Crystal & Symmetry & System & Functional & Result \\
\hline
F$_4$MgRbTl & I4mm & (001) biaxial strain, ε = -2.4% & DFT-r2SCAN & lattice parameter along the a axis 3.934 Å; unit-cell edge length c 14.36 Å; crystal density 5.832 g cm⁻³; average distance from each atom to its closest neighbor 2.211 Å; shortest center-to-vertex distance in the Tl coordination polyhedron 2.783 Å; longest center-to-vertex distance in the Tl coordination polyhedron 3.086 Å \\
Rh3PtGa2 & P2/m & +3% biaxial strain in the (001) plane & MACE-MPA-0 (machine-learned potential) & softest optical mode frequency at q = 0 (negative if unstable) 42.13 cm⁻¹ \\